[PBEsol on HSE06 geometries] 4H-SiC [P63mc], vanadium (V, which isn't a vacancy) on Si's site next to interstitial C, 4H polytype, charge +2, spin 1/2, on the quasi-cubic site of Si, about Cs symmetry: net spin on all the C atoms = 0.53 electrons, net spin on all the Si atoms = 0.18 electrons, net spin on all the V atoms = 0.29 electrons
[r2SCAN on HSE06 geometries] α-quartz SiO2 [P3221], C on O's site next to interstitial K, charge 0, spin 1/2, about C1 symmetry: net spin on all the C atoms = 0.81 electrons, net spin on all the K atoms = 0.00 electrons, net spin on all the O atoms = 0.15 electrons, net spin on all the Si atoms = 0.04 electrons
[DD-PBE0 on HSE06 geometries] cubic diindium trioxide, pair made of a F-on-O substitution and a C-on-O substitution (F_O–C_O), spin-1/2 center with charge 0 and roughly C1 symmetry (remark: this charge is never the stable one): net spin on all the C atoms = 0.68 electrons, net spin on all the F atoms = 0.01 electrons, net spin on all the In atoms = 0.09 electrons, net spin on all the O atoms = 0.22 electrons